Calculations on a Fe–Ca defect pair (Fe_Ga–Ca_Ga) in wurtzite gallium(III) nitride (space group P63mc) (charge +1, spin 5/2, about Cs symmetry, nucleus: Ca with 4 N at 2.20 to 2.31 Å, part of the defect, 3.2 Å from the atom with the most spin) with HSE06 hybrid DFT (remark: the ground state is unsure) yield a quadrupole coupling constant e²qQ/h of ⁴³Ca of -3.54 MHz, a η_EFG of 0.70, a Voronoi atomic spin population ρ of 0.037 electrons, a spin-up minus spin-down s occupation in the atom's PAW sphere of 0.007 electrons, a p-orbital spin population in the atom's PAW sphere of 0.007 electrons and an integrated d spin density inside the atomic PAW sphere of 0.022 electrons.
With r2SCAN meta-GGA, we obtain for Ni2Si (space group Pnma) (Co2Si-type structure, axes b < a < c, in shear on (101) along [010], other stresses relaxed) a d(Ni–Si) of the most stretched bond at shear strain γ = 17.5% of 3.046 Å, a d(Ni–Si) of the most stretched bond at shear strain γ = 19.2% of 3.112 Å and a d(Ni–Si) of the most stretched bond at shear strain γ = 21% of 3.176 Å.
Calculations on interstitial O near the interface of SiO2 with the polar 4H-SiC faces, (0001) and (000-1) (0.6 Å into the amorphous SiO2 from interface 2, the C face, (000-1), of 4H-SiC against SiO2, bonded to 1 C + 2 Si at charge +2, bonded to 2 Si at charge -2, Fermi level at the VBM of 4H-SiC, against O2 molecules) with HISS (remark: one site in one model; its depth differs with its charge; not checked against measurements) yield a formation energy (q = +2) of -2.49 eV.
Calculations on cyclo[CCCH2CH2CCCH2CH]* → cyclo[CCCH2CH2CCCHCH]* + H* on Ir(100) with rev-vdW-DF2 (remark: not checked against measurements) yield a reaction energy with each species adsorbed separately of -0.14 eV.
With r2SCAN molecular dynamics, we obtain for the recoil ejection of H from the surface of Si(100)-(2×1) with one NH2 and one H on each dimer, all NH2 on the same side of the dimer row (H coordinated to 1 Si of the surface and sitting 0.89 Å below the top atom, one run after a 3.684 eV kick straight out along the normal, lateral cell area 1.18 nm², 0 K) a H kinetic energy perpendicular to the surface at 2.14 fs of 2.63 eV, a H kinetic energy perpendicular to the surface at 4.89 fs of 1.28 eV, a H kinetic energy perpendicular to the surface at 8.94 fs of 0.58 eV and a H kinetic energy perpendicular to the surface at 14.64 fs of 0.29 eV.
With DD-r2SCAN, we obtain for a C–Al defect pair (C_i–Al_Si) in 4H-silicon carbide (ground-state structure at each charge state q) (remark: not checked against measurements) a lowest eigenvalue of the elastic dipole tensor in charge state 0 (positive for lattice expansion) of 12.1 eV, an intermediate eigenvalue of the elastic dipole tensor in charge state 0 (positive for lattice expansion) of 14.9 eV and an elastic dipole tensor, max. principal value (q = 0, > 0 for expansion) of 34.8 eV.
With HSE06 hybrid DFT, we obtain for a Si–Ga defect pair (Si_Zr–Ga_Zr) in baddeleyite (zirconium oxide) (charge 0, spin 1/2, about C1 symmetry, nucleus: Zr with 7 O at 2.06 to 2.22 Å, 2.22 Å from the atom with the most spin) (remark: a lower, rearranged state exists) a ⁹¹Zr nuclear quadrupole coupling constant (NQCC) of -46.8 MHz, a η_EFG of 0.41, a Voronoi atomic spin population ρ of -0.013 electrons, a spin-up minus spin-down s occupation in the atom's PAW sphere of -0.002 electrons, a p-orbital spin population in the atom's PAW sphere of -0.001 electrons and an integrated d spin density inside the atomic PAW sphere of -0.008 electrons.
With rev-vdW-DF2, we obtain for the reaction Si3H8* → SiH3SiH2SiH2* + H* on Si-terminated MnP-type RhSi(011) (axes b < a < c) precovered with 4.4 PF3 per nm² (supercell area of 1.58 nm²) (remark: this method missed its lab check on clean surfaces' barriers; the saddle has no imaginary mode on a rigid slab; the clean surface was searched harder than the layer; it binds differently on the clean surface) a transition-state destabilization relative to the clean surface, both energies referenced to the gas (positive = less stable) of 0.76 eV.
Calculations on La/Ta co-substituted Pca2₁ Hf0.5Zr0.5O2 (La on 6.25% of cation sites, Ta on 6.25% of cation sites) (in-plane lattice fixed to the polar phase's (001) plane at +2% biaxial strain, most stable orientation of this phase, one Hf14Zr14La2Ta2O64 special quasirandom structure) with HSE06 on r2SCAN+rVV10 geometries (remark: not checked against measurements) yield a theoretical Eg (counting any defect levels) of 5.30 eV.
With optB86b-vdW on r2SCAN geometries, we obtain for Ga migration by the vacancy mechanism in Nb4N3 (space group I4/mmm) (on Nb's site, paired with a vacancy of Nb) (remark: the same calculation in r2SCAN missed its lab check) a diffusion activation energy at constant vacancy concentration of 3.17 eV.
With r2SCAN+rVV10, we obtain for wurtzite GaN alloyed with Fe at 8.33% of the cation sites (zero stress, single Ga44Fe4N48 SQS, lowest-energy unconstrained switching path found, 48 f.u. reversed) (remark: not checked against measurements) a ΔEsw (switching barrier) of 120.1 meV per formula unit.
With rev-vdW-DF2, we obtain for Al(acac) adsorbed on Pt(111) (acac: acetylacetonate) (remark: this method missed its lab check) a formation energy (reference phases: Al(s), CH4(g), H2O(g), H2(g)) of 1.10 eV.
With r2SCAN ΔSCF on HSE06 geometries, we obtain for a Si atom (bonded to 3 Si at 2.39 to 2.44 Å; 0.0 Å from the defect's centre; 0.2 Å into the Si from the Si/SiO2 interface at the channel's upper face) at a Si dangling bond (backed by three Si) (charge -1; 0.2 Å into the Si from the Si/SiO2 interface at the channel's upper face) in a stack of ZrO2/SiO2/(001) Si heterostructure (remark: atoms' shifts narrowly missed their lab check; one small model of the interface; the frozen core made Si's shifts 12% too large in test molecules) a BE(Si 2p) − mean BE(Si 2p inside defect-free Si) of -1.21 eV.
Calculations on Ar trapped at a vacancy of Rh in RhAl (space group Pm-3m) (Ar next to 8 Al and 6 Rh, including the vacancy's formation, Ar taken from Ar gas, removed Rh referred to the pure element) with r2SCAN+rVV10 on rescaled r2SCAN geometries (remark: not checked against measurements) yield a solution energy E_sol excluding zero-point energy of 9.03 eV and a dissolution energy with r2SCAN zero-point correction of 9.07 eV.
With r2SCAN ΔSCF, we obtain for a Si–Mg defect pair (Si_N–Mg_Si) in β-silicon nitride (charge +1, on the N site with 3 Si at 1.73 Å, atom: Si with 3 N at 1.88 to 2.02 Å, part of the defect) (remark: such values missed their lab check; the frozen core may make Si's shifts 10 to 20% too large) a Si 2p binding energy shift with respect to the pristine bulk of -0.67 eV, an initial-state contribution to the Si 2p core-level shift relative to the perfect crystal of -0.45 eV and a final-state contribution to the Si 2p core-level shift relative to the perfect crystal of -0.22 eV.
Calculations on the band of the symmetric Rh-Si stretch of SiH bonded to Cl and two Rh (mixed with the Si-Cl stretch of Cl bonded to Rh and Si; one mode per cell) at the reacting site before the step SiH2Cl* → SiH2* + Cl* (earlier: SiH2Cl2 dissociates at its bond to Cl) on bare (111)-oriented Rh (1.0 nm² surface cell) with r2SCAN+rVV10 yield an avg. bond length (stretching bonds) of 2.278 Å, a bond-projected interatomic force constant in Cartesian coordinates of 9.1 eV/Å² and a contribution of the assigned motion to the band of 53 %.
With r2SCAN+rVV10, we obtain for initially bare tetragonal SrTiO3(001), TiO2-ended, after replacing 2.5 O per nm² by S (1.21 nm² supercell) (remark: a rebuilt layer, which a real surface needn't reach) a valence band edge of the top half of the slab, referenced to the vacuum level of -6.17 eV and a LUMO energy of the top half of the slab with respect to the vacuum level of -3.73 eV.
With HSE06 hybrid DFT, we obtain for interstitial O in cubic yttrium(III) oxide (spin-polarized, total moment 1 μB at charge state -1 and 0 μB at charge state -2) (remark: one charge is never the lowest (negative U); such values missed their lab check) a reorganization energy in charge state -1, from the optimized geometry of charge state -2 of 1.24 eV, a Huang–Rhys S of the final charge state -1 after a vertical transition at the geometry of charge state -2 of 35, an effective phonon energy at charge -1, -1/-2 configuration coordinate of 30 meV, a reorganization energy in charge state -2, from the optimized geometry of charge state -1 of 1.70 eV, a Huang–Rhys S of the final charge state -2 after a vertical transition at the geometry of charge state -1 of 45 and an effective phonon energy at charge -2, -1/-2 configuration coordinate of 35 meV.
Calculations on W on Hf's site in HfO2 (space group Pca21) (net spin 2 μB at charge 0 and 3 μB at charge -1) with HSE06 hybrid DFT yield an ε(−/0) − Ev of 4.85 eV and an Ec − ε(−/0) of 1.24 eV.
Calculations on an isolated Ni adatom at the A-type step (square microfacet) of Hf(0001) with transition-state theory on PBEsol (remark: the same calculation in r2SCAN+rVV10 missed its lab check on barriers) yield an interlayer mass-transport rate per path, hopping mechanism, downward, at 25 °C of 1.1e-10 s⁻¹, an interlayer mass-transport rate per path, hopping mechanism, downward, at 100 °C of 3.7e-06 s⁻¹, an interlayer mass-transport rate per path, hopping mechanism, downward, at 250 °C of 0.52 s⁻¹ and an interlayer mass-transport rate per path, hopping mechanism, downward, at 400 °C of 370 s⁻¹.
With harmonic transition-state theory on rev-vdW-DF2, we obtain for the reaction Al(CH3)2Cl* → Al(CH3)Cl* + CH3* on Al-terminated RuAl(100) precovered with 11.2 CO per nm² (supercell area of 1.07 nm²) (remark: this method missed its lab check on clean surfaces' barriers; the layer rearranges into a higher form than its reference, and a lower one may exist; the barrier may be far too high, as the top wasn't joined to the reactant; no saddle, as the path falls straight to the products; may be too fast, as any rise to the separated fragments isn't counted) a 200 °C forward rate constant, log10(k/s⁻¹) of -25.9, a 300 °C forward rate constant, log10(k/s⁻¹) of -19.8, a 400 °C forward rate constant, log10(k/s⁻¹) of -15.5 and a log10(sr) at 300 °C, with sr the reactive sticking coefficient without blocking by the layer of -34.3.
With ωB97M-V/C-PCM//B3LYP-D4 with no outer waters, we obtain for the aqueous equilibrium [Zn(H2O)6]²⁺ + C7H4O3²⁻ ⇌ [Zn(C7H4O3)(H2O)4] + 2 H2O (ligand, in any protonation state: salicylate) (remark: the same calculation in ωB97M-V/SMD missed its lab check) a lg K for complex formation at 25 °C of 24.9.
With transition-state theory with Eckart tunneling on ωB97M-V//ωB97X-D3(BJ), we obtain for the protonolysis reaction Al(C2H5)3(g) + CH3SH(g) → Al(C2H5)2(CH3S)(g) + C2H6(g) (remark: this method missed its lab check on rates) a log10 P_rxn (per collision, T = 100 °C, high-pressure limit) of -7.2, a log10 P_rxn (per collision, T = 200 °C, high-pressure limit) of -6.9, a log10 P_rxn (per collision, T = 300 °C, high-pressure limit) of -6.7 and a log10 P_rxn (per collision, T = 400 °C, high-pressure limit) of -6.5.
Calculations on Ag on Zn's site next to Na on Zn's site in wurtzite ZnO (space group P63mc) (charge -1, spin 1/2, about Cs symmetry, nucleus: Ag with 4 O at 2.02 to 2.26 Å, part of the defect and with the most spin) with r2SCAN on HSE06 geometries (remark: transition-metal guests' couplings missed their lab check; sensitive to the k-mesh; rough, as it's sensitive to the k-mesh; the orbital term is left out, and may be large) yield an a_iso(¹⁰⁷Ag) of 7.60 MHz and an anisotropic ¹⁰⁷Ag hyperfine constant b (A∥ = a + 2b) of -23.6 MHz.
With r2SCAN+rVV10, we obtain for an unsupported (-201) thin film of β-phase (C2/m) Ga2O3 with a thickness of 4 cation layers (hkl relative to a 12.2 Å × 3.0 Å × 5.8 Å cell, unpassivated) (remark: not checked against measurements; the k-mesh can miss a band edge) a depth of the bulk conduction band minimum below the mean vacuum level of the two faces of 5.13 eV.
Calculations on Zn2SnO4 (P4122) with Hf on 12.5% of the Zn sites (3.1×10²¹ cm⁻³) (periodic array of neutral dopants, site beside 6 O, at the undoped r2SCAN lattice, site symmetry 1, no spin-orbit coupling) with TASK on r2SCAN geometries (remark: not checked against measurements; another form is close in energy, and other methods may prefer it) yield an Ev(doped) − Ev(undoped) for the lowest sublevel of the split edge of -0.228 eV, a spectral weight carried by the lowest component of the split valence band maximum of 10 %, a ΔE on doping of the 2nd-lowest split VBM level of -0.142 eV, a Bloch spectral weight of the second level of the split VBM in order of increasing energy of 11 %, a doping-induced shift of the third-lowest split valence band edge level of -0.024 eV and a spectral weight of the third-lowest split valence-band-edge level of 41 %.
Calculations on the gas-phase dissociative electron attachment e⁻ + W(CO)5(py) → W(CO)4(py)⁻ + CO (py: pyridine) with B2GP-PLYP-D3(BJ)//ωB97X-D3(BJ) (remark: not checked against measurements) yield a thermodynamic threshold energy at 0 K of 0.40 eV.
With r2SCAN+rVV10, we obtain for a shorted capacitor of wurtzite Al0.86B0.14N (0001) between N-ended TiN(111) electrodes (8 cation planes thick, ordered alloy with zigzag chains of the rarer cation, rock-salt TiN strained to fit the film, single domain, at the interface that the polarization points away from) (remark: not checked against measurements; an electrode reconstructed; an interface reacted) a number of contacts per unit area between film Al and electrode Ti atoms of 10.8 per nm², a shortest Al(film)–Ti(electrode) distance of 2.66 Å and a mean contact distance between the film's aluminum and the electrode's titanium atoms of 3.01 Å.
Calculations on an O atom (in C7H12NOZr; bonded to H and Zr; accepting 2 H bonds from O) of the adsorbed product of the step O-Zr(C5H5)(NMe2)2* + H2O → O-Zr(C5H5)(NMe2)(OH)* + HNMe2 (earlier: ZrCp(NMe2)3 binds at O-H and loses NMe2 as HNMe2) on hydroxylated (0001) slab of hexagonal La2O3 (OH coverage: 10.0 nm⁻²) (coverage = 0.83/nm2) with PBEsol ΔSCF on r2SCAN+rVV10 geometries (remark: its lab check passed, but had no case like this; one of several forms of this termination; the surface is metastable, as it has a lower form; the product may have lower forms; a little less sure, as it converged slowly) yield an O 1s binding energy (referenced to the vacuum level of the adsorbate-free surface, calibrated to one measured line) of 534.62 eV.
Calculations on an O vacancy with added H and OH near the interface of SiO2 on Si(001) (model 3) (at a depth of 5.6 Å in amorphous SiO2 from interface 1) with r2SCAN meta-GGA (remark: one site in one model; a lower structure may be missing; not checked against measurements) yield an energy of the passivation reaction with H2 and O2 molecules as atom reservoirs, Fermi level at the mid-gap of Si, exothermic < 0 of -4.84 eV and a passivation reaction energy (negative if exothermic) from H2O (Fermi level at mid-gap of Si) of -2.36 eV.
Calculations on interstitial H in amorphous In-Sn-Zn oxide (In:Sn:Zn = 1:1:1) with HISS (remark: a learned potential made the glass; not checked against measurements; only 5 of 18 sites gave a value; a larger cell would probably lower r2SCAN's barrier at some sites) yield a site-to-site standard deviation of the minimum single-hop barrier from metal-bound H to a hydroxyl, q = -1 of 0.31 eV.
Calculations on a cluster of 5 antimony atoms on the otherwise adsorbate-free (110) face of rutile TiO2 (not reacted with the substrate) with GGA-PBEsol (remark: the same calculation in r2SCAN+rVV10 missed its lab check; depends on the slab's thickness) yield a ΔE(upright or heaped − flat-lying) of -0.91 eV.